First-principles data

According to HSE, Au2Cl4Zn in I-42m, tetragonal has a softest optical mode frequency at q = 0 (negative if unstable) of -39.01 cm-1.

According to GGA-PBEsol, Ag3Al4Ni in P4/mmm, tetragonal has a softest optical mode frequency at q = 0 (negative if unstable) of 44.89 cm-1.